Simulation summary

Ca2GeS3 (Immm, no. 71) was studied in DFT (r2SCAN), where its Ge 4s electron count per atom (filled states) equals 1.9, its band center ε_4s − E_VBM of occupied Ge states equals -6.31 eV, its Ge 4p electron count per atom (filled states) equals 1.8, its S 3p electron count per atom (filled states) equals 5.1 and its band center ε_3p − E_VBM of occupied S states equals -2.34 eV.
Within DFT (r2SCAN), Ca4IrGa (C2/c) is found to have an Ir 5d electron count per atom (filled states) of 8.8, a mean energy of the filled iridium 5d states measured from the Fermi level of -2.13 eV, a Ga 4s electron count per atom (filled states) of 1.7, a mean energy of the filled gallium 4s states measured from the Fermi level of -5.79 eV, a Ga 4p electron count per atom (filled states) of 3.5 and a mean energy of the filled gallium 4p states measured from the Fermi level of -1.08 eV.
CuAu14Ga (Amm2, no. 38) was studied in DFT (r2SCAN), where its Cu 3d electron count per atom (filled states) equals 9.8, its mean energy of the filled copper 3d states measured from the Fermi level equals -2.50 eV, its Au 5d electron count per atom (filled states) equals 9.7, its mean energy of the filled gold 5d states measured from the Fermi level equals -4.43 eV, its Ga 4s electron count per atom (filled states) equals 1.5 and its mean energy of the filled gallium 4s states measured from the Fermi level equals -6.65 eV.
BiFeO4 (I4_1md, no. 109) was studied in r2SCAN+U, where its O 2p electron count per atom (filled states) equals 5.0 and its band center ε_2p − E_VBM of occupied O states equals -2.48 eV.
Within DFT (r2SCAN), Zr3FeGe3 (C2/m) is found to have a Zr 4d electron count per atom (filled states) of 3.2, a mean energy of the filled zirconium 4d states measured from the Fermi level of -2.22 eV, a Fe 3d electron count per atom (filled states) of 6.8, a mean energy of the filled iron 3d states measured from the Fermi level of -2.48 eV, a Ge 4s electron count per atom (filled states) of 1.3 and a mean energy of the filled germanium 4s states measured from the Fermi level of -9.47 eV.
Na2Zn2Si2O7 (Ama2, no. 40) was studied in DFT (r2SCAN), where its Zn 3d electron count per atom (filled states) equals 9.9, its band center ε_3d − E_VBM of occupied Zn states equals -3.95 eV, its Si 3p electron count per atom (filled states) equals 0.9, its band center ε_3p − E_VBM of occupied Si states equals -4.01 eV, its O 2p electron count per atom (filled states) equals 5.3 and its band center ε_2p − E_VBM of occupied O states equals -2.45 eV.
Within DFT (r2SCAN), LaY2Al6 (P6/mmm, no. 191) is found to have an Al 3p electron count per atom (filled states) of 2.2 and a mean energy of the filled aluminum 3p states measured from the Fermi level of -2.62 eV.
Rb4In2S5 (P-1, no. 2) was studied in r2SCAN+rVV10, where its Rb 4p electron count per atom (filled states) equals 6.0, its band center ε_4p − E_VBM of occupied Rb states equals -10.23 eV, its In 5s electron count per atom (filled states) equals 0.9, its band center ε_5s − E_VBM of occupied In states equals -5.80 eV, its In 5p electron count per atom (filled states) equals 1.6 and its S 3p electron count per atom (filled states) equals 5.0.
Within DFT (r2SCAN), CaCrTeO6 (P-31c, no. 163) is found to have an O 2p electron count per atom (filled states) of 5.0 and a band center ε_2p − E_VBM of occupied O states of -3.08 eV.
Sc3Mg3CuGe2 (P-62m, no. 189) was studied in DFT (r2SCAN), where its Sc 3d electron count per atom (filled states) equals 2.0, its mean energy of the filled scandium 3d states measured from the Fermi level equals -1.89 eV, its Cu 3d electron count per atom (filled states) equals 9.8, its mean energy of the filled copper 3d states measured from the Fermi level equals -3.59 eV, its Ge 4s electron count per atom (filled states) equals 1.5 and its mean energy of the filled germanium 4s states measured from the Fermi level equals -9.01 eV.
Within DFT (r2SCAN), Sc2Pt2Bi (P4/mbm, no. 127) is found to have a Bi 6p electron count per atom (filled states) of 3.5 and a mean energy of the filled bismuth 6p states measured from the Fermi level of -3.57 eV.
Within r2SCAN+U, Bi2MnCrO6 (P1) is found to have a Cr 3d electron count per atom (filled states) of 4.1, a band center ε_3d − E_VBM of occupied Cr states of -2.60 eV, an O 2p electron count per atom (filled states) of 5.0 and a band center ε_2p − E_VBM of occupied O states of -3.64 eV.
Within r2SCAN+rVV10, K4La3NpTe8 (R-3m) is found to have a K 3p electron count per atom (filled states) of 6.0, a band center ε_3p − E_VBM of occupied K states of -13.98 eV, a La 5d electron count per atom (filled states) of 1.8, a La 4f electron count per atom (filled states) of 0.2, a band center ε_4f − E_VBM of occupied La states of -1.32 eV and a Np 6d electron count per atom (filled states) of 1.9.
Within DFT (r2SCAN), LaCm3(PO4)4 (Cm, no. 8) is found to have a Cm 5f PDOS per atom integrated over occupied states of 7.1, an occupied Cm 5f band center relative to the VBM of -0.48 eV, a P 3p electron count per atom (filled states) of 1.0, a band center ε_3p − E_VBM of occupied P states of -5.41 eV, an O 2p electron count per atom (filled states) of 4.9 and a band center ε_2p − E_VBM of occupied O states of -3.00 eV.
Within r2SCAN+rVV10, FePtTe4 (P2/m, no. 10) is found to have a Te 5p electron count per atom (filled states) of 4.2 and a mean energy of the filled tellurium 5p states measured from the Fermi level of -3.45 eV.
Ba4CaSe5 (R-3m, no. 166) was studied in r2SCAN+rVV10, where its Ba 5p electron count per atom (filled states) equals 6.0, its band center ε_5p − E_VBM of occupied Ba states equals -11.98 eV, its Se 4p electron count per atom (filled states) equals 5.5 and its band center ε_4p − E_VBM of occupied Se states equals -1.01 eV.
Within DFT (r2SCAN), LaAg2 (P6/mmm, no. 191) is found to have a La 5d electron count per atom (filled states) of 2.3, a mean energy of the filled lanthanum 5d states measured from the Fermi level of -2.00 eV, a La 4f electron count per atom (filled states) of 0.1, a mean energy of the filled lanthanum 4f states measured from the Fermi level of -1.82 eV, an Ag 4d electron count per atom (filled states) of 9.8 and a mean energy of the filled silver 4d states measured from the Fermi level of -5.06 eV.
SrTi2Sb2O (P4/mmm) was studied in DFT (r2SCAN), where its Ti 3d electron count per atom (filled states) equals 2.7, its mean energy of the filled titanium 3d states measured from the Fermi level equals -2.43 eV, its Sb 5s electron count per atom (filled states) equals 1.7, its mean energy of the filled antimony 5s states measured from the Fermi level equals -9.50 eV, its Sb 5p electron count per atom (filled states) equals 4.2 and its mean energy of the filled antimony 5p states measured from the Fermi level equals -2.59 eV.
Ba3CaPt2O9 (P-3m1, no. 164) was studied in DFT (r2SCAN), where its Ba 5p electron count per atom (filled states) equals 5.9, its mean energy of the filled barium 5p states measured from the Fermi level equals -11.20 eV, its Pt 5d electron count per atom (filled states) equals 7.3, its mean energy of the filled platinum 5d states measured from the Fermi level equals -4.76 eV, its O 2p electron count per atom (filled states) equals 5.1 and its mean energy of the filled oxygen 2p states measured from the Fermi level equals -2.73 eV.
K2Ni2Mo3O12 (P2_1/c, no. 14) was studied in r2SCAN+U, where its O 2p electron count per atom (filled states) equals 4.9 and its band center ε_2p − E_VBM of occupied O states equals -2.44 eV.
Within DFT (r2SCAN), LaCeBe26 (F432, no. 209) is found to have a Ce 4f electron count per atom (filled states) of 1.0 and a mean energy of the filled cerium 4f states measured from the Fermi level of -0.37 eV.
SrCu6Sn6 (Immm, no. 71) was studied in DFT (r2SCAN), where its Cu 3d electron count per atom (filled states) equals 9.8, its mean energy of the filled copper 3d states measured from the Fermi level equals -3.45 eV, its Sn 5s electron count per atom (filled states) equals 1.6, its mean energy of the filled tin 5s states measured from the Fermi level equals -7.45 eV, its Sn 5p electron count per atom (filled states) equals 3.0 and its mean energy of the filled tin 5p states measured from the Fermi level equals -3.60 eV.
ScHfIrPd (F-43m) was studied in DFT (r2SCAN), where its Sc 3d electron count per atom (filled states) equals 1.8, its mean energy of the filled scandium 3d states measured from the Fermi level equals -2.98 eV, its Hf 5d electron count per atom (filled states) equals 2.9, its mean energy of the filled hafnium 5d states measured from the Fermi level equals -3.23 eV, its Ir 5d electron count per atom (filled states) equals 8.0 and its mean energy of the filled iridium 5d states measured from the Fermi level equals -3.39 eV.
Ta2NbIn (P4/mmm) was studied in DFT (r2SCAN), where its Ta 5d electron count per atom (filled states) equals 3.9, its mean energy of the filled tantalum 5d states measured from the Fermi level equals -2.05 eV, its Nb 4d electron count per atom (filled states) equals 4.4, its mean energy of the filled niobium 4d states measured from the Fermi level equals -2.06 eV, its In 5s electron count per atom (filled states) equals 1.0 and its mean energy of the filled indium 5s states measured from the Fermi level equals -6.60 eV.
Within r2SCAN+rVV10, Li2CeThTe4 (P2/m) is found to have a Ce 5d electron count per atom (filled states) of 1.9, a Ce 4f electron count per atom (filled states) of 1.3, a mean energy of the filled cerium 4f states measured from the Fermi level of -0.86 eV, a Th 6d electron count per atom (filled states) of 2.6, a Th 5f electron count per atom (filled states) of 0.5 and a mean energy of the filled thorium 5f states measured from the Fermi level of -2.77 eV.
La3Ir2Cu3 (Cmcm, no. 63) was studied in DFT (r2SCAN), where its Cu 3d electron count per atom (filled states) equals 9.7 and its mean energy of the filled copper 3d states measured from the Fermi level equals -3.07 eV.
Pb5SnS6 (C2/m) was studied in r2SCAN+rVV10, where its Pb 6s electron count per atom (filled states) equals 1.9, its band center ε_6s − E_VBM of occupied Pb states equals -7.73 eV, its Pb 6p electron count per atom (filled states) equals 1.5, its Sn 5s electron count per atom (filled states) equals 1.9, its band center ε_5s − E_VBM of occupied Sn states equals -5.77 eV and its Sn 5p electron count per atom (filled states) equals 1.6.
Within DFT (r2SCAN), ScZrGa (P6_3/mmc, no. 194) is found to have a Sc 3d electron count per atom (filled states) of 1.8, a mean energy of the filled scandium 3d states measured from the Fermi level of -1.38 eV, a Zr 4d electron count per atom (filled states) of 3.1, a mean energy of the filled zirconium 4d states measured from the Fermi level of -1.37 eV, a Ga 4s electron count per atom (filled states) of 1.2 and a mean energy of the filled gallium 4s states measured from the Fermi level of -6.44 eV.
BaAcInS4 (P2_1/m, no. 11) was studied in r2SCAN+rVV10, where its Ba 5p electron count per atom (filled states) equals 6.0, its band center ε_5p − E_VBM of occupied Ba states equals -12.55 eV, its In 5s electron count per atom (filled states) equals 0.9, its band center ε_5s − E_VBM of occupied In states equals -6.78 eV, its In 5p electron count per atom (filled states) equals 1.7 and its Ac 6d electron count per atom (filled states) equals 1.7.
Within DFT (r2SCAN), La3Al2Sn2 (Immm) is found to have a La 5d electron count per atom (filled states) of 2.2, a mean energy of the filled lanthanum 5d states measured from the Fermi level of -1.54 eV, a La 4f electron count per atom (filled states) of 0.1, a mean energy of the filled lanthanum 4f states measured from the Fermi level of -1.44 eV, an Al 3p electron count per atom (filled states) of 2.2 and a mean energy of the filled aluminum 3p states measured from the Fermi level of -2.44 eV.
Within r2SCAN+rVV10, Rb2HfSeS2 (Cmcm, no. 63) is found to have a Rb 4p electron count per atom (filled states) of 6.0, a band center ε_4p − E_VBM of occupied Rb states of -10.51 eV, a Hf 5d electron count per atom (filled states) of 2.7, a Se 4p electron count per atom (filled states) of 4.9, a band center ε_4p − E_VBM of occupied Se states of -1.13 eV and a S 3p electron count per atom (filled states) of 4.9.
Within r2SCAN+U+rVV10, CsNaCoI4 (P2_1/m, no. 11) is found to have a Cs 5p electron count per atom (filled states) of 6.0, a band center ε_5p − E_VBM of occupied Cs states of -7.50 eV, a Co 3d electron count per atom (filled states) of 7.4, a band center ε_3d − E_VBM of occupied Co states of -3.59 eV, an I 5p electron count per atom (filled states) of 5.6 and a band center ε_5p − E_VBM of occupied I states of -1.28 eV.